{"compound": "GaSBr", "space_group": "Pmn21", "system": "two-dimensional (2D) nanosheet, 3 layers", "method": "rVV10", "theoretical band gap [eV]": 1.8}
{"compound": "Sn5CdTeS5", "space_group": "Cm", "method": "r2SCAN meta-GGA", "theoretical band gap [eV]": 0.8}